Simulation summary

## Sr2ZnO3 (space group C2/c)
r2SCAN meta-GGA results
remark: without LO-TO splitting
top optical phonon: 657 cm⁻¹

## AgBa₂P (space group #166), at 300 kelvin
r2SCAN+rVV10 results
lattice thermal conductivity (a): 1.1 W/(m K)
lattice thermal conductivity (b): 1.1 W/(m K)
lattice thermal conductivity (c): 0.92 W/(m K)

## RhB (space group #194), free carriers (electrons)
r2SCAN with spin–orbit coupling results
remark: The undoped crystal's own electrons and holes change the coefficient by 10 μV/K or more up to 10²¹ per cm³ at 300 K, up to 10²¹ at 600 K and up to 10²¹ at 900 K, and the second set's often at heavier doping and lower temperature too. Those values hang on the overlap, and on giving electrons and holes the same relaxation time. r2SCAN can close a real gap. HSE06 gives these bands no gap
Seebeck coefficient at 600 K (doping 1e+18 per cm³): 0 μV/K
Seebeck coefficient at 600 K (doping 1e+19 per cm³): 0 μV/K
Seebeck coefficient at 600 K (doping 1e+20 per cm³): 0 μV/K
Seebeck coefficient at 600 K (doping 1e+21 per cm³): 0 μV/K

## Zn₂SrK₂O₄ (space group #12), at 300 kelvin
r2SCAN meta-GGA results
median free path (heat carriers): 19 nm
median speed (heat carriers): 2.7 km/s
median lifetime (heat carriers): 6.8 ps

## RhF₃ (space group #167)
r2SCAN with spin–orbit coupling results
remark: The undoped crystal's own electrons and holes change the coefficient by 10 μV/K or more up to 10¹⁸ per cm³ at 900 K, and the second set's often at heavier doping and lower temperature too. Those values hang on the gap, and on giving electrons and holes the same relaxation time. r2SCAN usually makes a gap too narrow. HSE06 gives these bands a gap of 3.12 eV
undoped Seebeck coefficient (900 K): -437 μV/K

## AlCu₄Ca (space group #65)
r2SCAN meta-GGA results
phonon energy below which half of the resistivity at 77 K lies: 14 meV

## PtGeSe (space group #29), free carriers (electrons)
r2SCAN with spin–orbit coupling results
remark: The undoped crystal's own electrons and holes change the coefficient by 10 μV/K or more up to 10¹⁸ per cm³ at 600 K and up to 10¹⁹ at 900 K, and the second set's often at heavier doping and lower temperature too. Those values hang on the gap, and on giving electrons and holes the same relaxation time. r2SCAN usually makes a gap too narrow. HSE06 gives these bands a gap of 0.86 eV
Seebeck coefficient at 600 K (doping 1e+18 per cm³): -478 μV/K
Seebeck coefficient at 600 K (doping 1e+19 per cm³): -298 μV/K
Seebeck coefficient at 600 K (doping 1e+20 per cm³): -141 μV/K
Seebeck coefficient at 600 K (doping 1e+21 per cm³): -66 μV/K

## MgSiO₃ post-perovskite
r2SCAN meta-GGA results
mean static permittivity: 14.1
mean polar phonon: 97 meV
mean phonon: 61 meV
expt.: MgSiO3 (phase not stated): static permittivity = 6 (ceramic, at 1 MHz)